First-principles data

Within GFN1-xTB (tight binding), GaB5As6 (Pmm2) (-3% uniaxial strain along [001]) is found to have a strain energy of 7.483 meV atom⁻¹ and a uniaxial stress (tension positive) of -5.356 GPa.
Within PBE+D3, tetragonal ordered AlP0.5As0.25Sb0.25 (P-42m, No. 111) (under uniaxial strain of -1.2% in the [110] direction) is found to have a strain energy of 1.163 meV atom⁻¹ and a uniaxial stress (tension positive) of -1.313 GPa.